Simulation summary

Within DFT-PBEsol, Ga2Al10AsP7Sb4 in Cm, #8 is found to have a mixing energy relative to GaAl5As4Sb2 and GaAl5P4Sb2 in the P3m1 structure of 2.575 meV atom⁻¹.